Simulation summary

crystal & symmetry & case & functional & remark & result & measured \\
\hline
CrMoCN & P3m1 & (11-20) surface, 4.2 Å film & DFT (LDA) & doubtful & density of states N(E) averaged over approximately E_F ± 0.2 eV 0.617 states/eV per atom & - \\
ferroelectric lithium tantalate (11-20) & R3c & slab thickness = 5.1 Å & rVV10 & - & ionization energy 6.5 eV & - \\
ordered Hf0.5Zr0.5O2 & P-4m2 & Zr_i[0], referenced to the elemental phases, 24 atoms per supercell, biaxial ε_∥ = -1% in (001) & rSCAN & doubtful: it includes the strain energy of another functional's geometry & energy of formation 4.5 eV & - \\
Co1 Sc1 Te1 & P-43m & Te_Sc[0] (10-fold site), 24-atom supercell, elemental reference states & DFT-PBEsol & - & energy of formation -2.8 eV & - \\
Cd1 Pb1 (11-20) & P-6m2 & slab thickness = 8.5 Å & WC & - & calculated band gap E_g 0.0 eV & - \\
cadmium antimonide (010) & Pbca & slab thickness = 12.2 Å & DFT (LDA) & - & conduction band minimum below the vacuum level 4.2 eV & - \\
calcium fluoride (010) & Pmc2_1 & slab thickness = 16.7 Å & DFT-PBE & - & surface energy γ 0.6 J/m² & CaF2 (Fm-3m): surface energy = 0.45 J/m² (298 K) \\
Br3 Cl3 Cs2 Ti1 (11-20) & R3m & slab thickness = 7.4 Å & DFT-HSE06 & - & calculated direct band gap 3.141 eV & - \\
AuAgSn2 & - & (10-10) film, about 7 Å thick, with Pb for the outermost Sn & DFT (LDA) & - & E_vac − E_F 4.1 eV & - \\
molybdenum mononitride & P31c & - & DFT (LDA) & - & cell parameter a 5.652 angstrom; cell parameter along the c axis 5.589 angstrom & - \\
Ga5 In1 N6 & R3 & - & DFT-PBEsol & - & cell parameter a 5.615 angstrom; cell parameter along the c axis 15.80 angstrom & - \\
C1 Ge1 Si2 (11-20) & R3m & slab thickness = 6.9 Å & DFT-r2SCAN & doubtful: it includes the strain energy of another functional's geometry & surface energy γ 0.7 J/m² & - \\